Calculated properties

(11-20)-oriented ordered Ga0.125Al0.875 surface (space group R-3m, rhombohedral), 4.1 Å thick film by r2SCAN+D3(BJ)-ATM (remark: doubtful: it includes the strain energy of another functional's geometry) → E_surf 1.16 J m⁻²
HfZr3S12, sheet by GGA-PBEsol → ionisation energy 5.93 eV
MgCd3Se2Te2 (space group P3m1, trigonal) by GGA-PBE → electron band mass 0.08 m₀
(11-20)-oriented ScTaC2 surface (space group R-3m, rhombohedral), 9.5 Å thick film by r2SCAN+SOC → calculated band gap 0.00 eV
CaB3C3 (space group R3m, rhombohedral) by r2SCAN meta-GGA → density of states within about 0.4 eV of the Fermi energy 0.302 states/eV per atom
(001)-oriented rocksalt lanthanum monoselenide surface (space group Fm-3m, cubic), 18.3 Å thick film by GGA-PBE → nearest-neighbor distance averaged over all atoms 2.991 Å, extent of the slab's atomic coordinates along the surface normal 15.57 Å, min. internuclear distance 2.896 Å
rhombohedral Bi (space group R-3m), (11-20) surface, 11.5 Å film by GGA-PBE → nearest-neighbor distance averaged over all atoms 3.003 Å, extent of the slab's atomic coordinates along the surface normal 8.807 Å, min. internuclear distance 2.912 Å
CoPd5I2 (space group I4/mmm), sheet, 2 layers by r2SCAN meta-GGA → E_vac − EF 4.84 eV
TiTaC (space group Imma), neutral Ta interstitial, 24-atom cell by DFT-LDA → density of states within about 0.4 eV of the Fermi energy 0.568 states/eV per atom
NaBiTi2O6 (space group R3) by GGA-PBEsol → volume per atom 11.6 Å3/atom
(11-20)-oriented rhombohedral germanium monotelluride surface, 16.9 Å thick film by DFT-LDA → EA 4.39 eV [experimental value: GeTe (R3m): electron affinity 4.2 eV (2e+20 carriers per cm³, from Al-Al2O3-GeTe junction, tunnelling)]
ordered Zr0.5Ti0.5Si (space group Pmc2_1, orthorhombic) by PET-MAD-S 1.6 (machine-learned potential) → volume per atom 16.4 Å3/atom
(11-20)-oriented Zr2CN surface (space group R-3m, rhombohedral), 9.8 Å thick film by r2SCAN meta-GGA → E_vac − EF 2.96 eV
TiWAl (space group Fmm2, orthorhombic) by GGA-PBEsol → lattice constant a 4.611 Å, cell length b 13.96 Å, lattice constant c 8.748 Å, density 9.154 g cm⁻³, nearest-neighbor distance averaged over all atoms 2.674 Å, min. internuclear distance 2.607 Å
Ga2NAs (space group R3m, rhombohedral) by PET-MAD-S 1.6 (machine-learned potential) → formation enthalpy -0.17 eV/atom
Pd3Hg (space group P6_3/mmc, hexagonal) by DFT-LDA → density 14.15 g cm⁻³, nearest-neighbor distance averaged over all atoms 2.746 Å, lattice constant a 5.537 Å, lattice constant c 4.595 Å, Hg–neighbour distance averaged over the 12 closest atoms 2.789 Å
Zn2SO (space group P-4m2, tetragonal) by PET-OMAD-S+D3(BJ) (machine-learned potential) → Debye temperature from elastic constants 349.4 K
ordered Ga0.5Al0.5N (space group Pmc2_1, orthorhombic), point defect Hg_Ga, substitution level 1/8 by GGA-PBEsol → total magnetic moment per cell 0.999 μB, maximum atom-resolved spin moment 0.157 μB
orthorhombic tridymite (SiO2) (space group C2221), (110) surface, 13.1 Å film by HSE06@PBE → calculated band gap 3.59 eV [experimental value: bulk SiO2 (amorphous, fused silica): band gap 9.0 eV (298 K)]
Sr3P4 (space group P1, triclinic), point defect Va_Sr[0] (site 2 of 2), phosphorus-rich, 28 atoms/cell by GGA-PBEsol → formation energy 2.00 eV
Mg2ZnO3 (space group P-3m1), neutral Zn vacancy, 24-atom cell by B3LYP+D3(BJ) → calculated max. energy gap near EF 4.599 eV, calculated energy of the lowest unoccupied state relative to the highest occupied state 0.000 eV, total magnetic moment per cell 2 μB, maximum atom-resolved spin moment 0.254 μB
CaAl2Ge2 (space group P-3m1), (10-11) surface, 6.5 Å film by PET-OMat-S (machine-learned potential) → E_surf 0.85 J m⁻²
Sn3GeTe2Se2 (space group Cm) by GGA-PBE (remark: doubtful: it includes the strain energy of another functional's geometry) → formation enthalpy -0.27 eV/atom
Sc2Sb2S3Te3 (space group Cm, monoclinic), two-dimensional (2D) nanosheet, 1-layer-thick film by DFT-LDA → calculated direct gap Eg,dir 1.204 eV